Simulation summary

When C15 HfV2 is calculated with revTPSS, the DOS near E_F (about ±0.4 eV) is 2.000 states/eV per atom.
When Hf5Zr2N7 (space group C2/m) is calculated with PBE, the DOS near E_F (about ±0.4 eV) is 0.308 states/eV per atom.
In experiments on Au (Fm-3m), the plasma energy is 8.83 eV (optical constants). We ran PBE on Au (space group Fm-3m) and found that its DOS near E_F (about ±0.4 eV) is 0.314 states/eV per atom, its polarization-averaged intraband plasma energy is 8.712 eV and its product of resistivity and electron mean free path, averaged over directions is 8.723 10⁻¹⁶ Ω m².
We ran rev-vdW-DF2 on neutral In_Mg in MgZrInC (space group P-6m2) (simulation box of 32 atoms) and found that its DOS near E_F (about ±0.4 eV) is 0.267 states/eV per atom.
When Mo_Nb in TiNbB2 (space group Amm2) (1 out of 7) is calculated with r2SCAN, the DOS near E_F (about ±0.4 eV) is 0.354 states/eV per atom.
When a neutral N vacancy (next to 4 Hf and 2 Ti) in HfTi2N3 (space group I4/mmm) (30-atom cell) is calculated with PBEsol, the DOS near E_F (about ±0.4 eV) is 0.389 states/eV per atom.
We ran r2SCAN on Sb_Pb in L12 Pt3Pb (1 out of 8) and found that its DOS near E_F (about ±0.4 eV) is 0.327 states/eV per atom.
When IrGa3 (space group P42/mnm) is calculated with LDA, the DOS near E_F (about ±0.4 eV) is 0.220 states/eV per atom.
We ran PBEsol+D3 on F_H in BaGa2H2 (space group P-3m1) (1 out of 12) and found that its DOS near E_F (about ±0.4 eV) is 0.080 states/eV per atom.
When ordered TaSi0.5Ge0.5 (space group Pmm2) is calculated with r2SCAN, the DOS near E_F (about ±0.4 eV) is 0.352 states/eV per atom.
When TiSi (space group Pnma) (biaxially strained by +2.4% in the (100) plane) is calculated with r2SCAN, the DOS near E_F (about ±0.4 eV) is 0.389 states/eV per atom.
We ran PBEsol+D3 on Si2CGe (space group P63mc) and found that its DOS near E_F (about ±0.4 eV) is 0.209 states/eV per atom.
We ran PBEsol on MoCr3B4 (space group Amm2) and found that its DOS near E_F (about ±0.4 eV) is 0.627 states/eV per atom.
When Al_Si in alpha-ZrSi (25% Al-doped, under -1.6% (001) epitaxial strain) is calculated with PBE, the DOS near E_F (about ±0.4 eV) is 0.371 states/eV per atom.
When Hf substituting for Zn in beta-brass (CuZn) (space group Pm-3m) (1 in 16) is calculated with WC, the DOS near E_F (about ±0.4 eV) is 0.334 states/eV per atom.
When Li_Ni (site 5 of 6) in Mn2FeCo3Ni6 (space group Pmm2) (with 16.7% lithium) is calculated with PBE, the DOS near E_F (about ±0.4 eV) is 1.075 states/eV per atom, the near-E_F spin polarization is -25.06 %, the total spin moment m_s of the cell is 16.35 μB and the maximum local spin moment is 3.110 μB.